DFT results

Q: What does r2SCAN give for Sr2AgAu (P21/m)?
A: The permittivity at 633 nm (ε1) is -4.9 and the permittivity at 633 nm (ε2) is 9.9.

Task: estimate the r2SCAN result for Ta2PdPt (Cmmm).
Answer: permittivity at 633 nm (ε1) -8.6 and permittivity at 633 nm (ε2) 24

Q: What does r2SCAN+rVV10 give for SrScBi2 (R-3m)?
A: The permittivity at 633 nm (ε1) is 3.9 and the permittivity at 633 nm (ε2) is 10.

Q: What does r2SCAN give for CaAg3Ga2 (P6/mmm)?
A: The permittivity at 633 nm (ε1) is -9.4 and the permittivity at 633 nm (ε2) is 15.

Q: What does r2SCAN give for Pt5Be4Zn (P4/mmm)?
A: The permittivity at 633 nm (ε1) is -5.8 and the permittivity at 633 nm (ε2) is 17.

Task: estimate the r2SCAN result for Hf4PtGe (P4/mcc).
Answer: permittivity at 633 nm (ε1) 2.0 and permittivity at 633 nm (ε2) 19

Q: What does r2SCAN give for SrAuAl4 (Cmcm)?
A: The permittivity at 633 nm (ε1) is -3.4 and the permittivity at 633 nm (ε2) is 28.

Task: estimate the r2SCAN result for Sc2CoGa (Fm-3m).
Answer: permittivity at 633 nm (ε1) 8.6 and permittivity at 633 nm (ε2) 21